DFT results

formula, space group, case, method, remark, result, experiment
Hf2TiRu3Fe3Ge3, Imm2, -, optB86b-vdW, doubtful: it includes the strain energy of another functional's geometry, formation enthalpy -0.52 eV/atom, -
CO2, P42/mnm, -, HSE06+D3, -, unit-cell parameter c 4.818 angstrom; ρ_calc 1.613 g/cc; average nearest-neighbour interatomic distance 1.162 angstrom; shortest bond length from O to its first coordination sphere 1.162 angstrom; distance from oxygen to the furthest atom in its first coordination sphere 1.162 angstrom, "CO2 (solid, Pa-3): density = 1.53 g/cm³ (solid)"
Y4ZrTiZn6, C2/m, -, DFT-PBEsol, -, volume per atom 20.0 Å³/atom, -
CsRbPb2STe2, Cm, -, r2SCANh, -, computed E_gap 1.53 eV, -
Hf3PtCu2, P4/mmm, -, DFT-r2SCAN, -, "ρ_calc 13.83 g/cc; average nearest-neighbour interatomic distance 2.803 angstrom; a-axis length 3.297 angstrom; unit-cell parameter c 9.472 angstrom; ⟨dNN⟩ (Pt site, 14-fold coordination) 3.033 angstrom", -
SnCd4Se2Te3, R3m, -, HISS, -, computed E_gap 0.00 eV, -
double perovskite NaLa2TaO6, -, +0.75% [010]/[100] shear strain, DFT-PBEsol, -, strain energy Es 0.130 meV atom⁻¹; σ_shear 0.406 GPa, -
Ta2NiAl3, R-3m, -, MACE-MPA-0 (machine-learned potential), without LO-TO splitting, maximum zone-center phonon frequency (no LO-TO splitting) 482 cm-1, -
NbMo2In9, Fmmm, -, DFT-PBEsol, -, volume per atom 19.9 Å³/atom, -
rutile-type IrO2, -, -3% uniaxial deformation along [001], SevenNet-0 (machine-learned potential), -, strain energy Es 6.970 meV atom⁻¹; applied uniaxial stress (σ > 0 for tension) -6.677 GPa, -
InGa5Sb6, R3, (0001)-plane biaxial strain: -1%, DFT-r2SCAN, without LO-TO splitting, maximum zone-center phonon frequency (no LO-TO splitting) 226 cm-1, -
MgCdZn2S4, P-42m, -, BLYP, doubtful: it includes the strain energy of another functional's geometry, formation enthalpy -0.98 eV/atom, -
CdZn3TeSSe2, Amm2, -, DFT-PBEsol, without LO-TO splitting, maximum zone-center phonon frequency (no LO-TO splitting) 262 cm-1, -
TiW2CN2, Amm2, -, DFT-HSE06, -, average DOS within approximately ±0.2 eV of the Fermi level 0.027 states/eV per atom, -
MnGaF6, R-3, -, DFT-r2SCAN, without LO-TO splitting, maximum zone-center phonon frequency (no LO-TO splitting) 633 cm-1, -
V6RuCo, Pm-3, -, optPBE-vdW, -, computed E_gap 0.00 eV, -